[DFT (PBEsol)] ScIn3S6 [R-3], +1% biaxial strain in the (10-10) plane: average volume per atom = 21.8 Å³/atom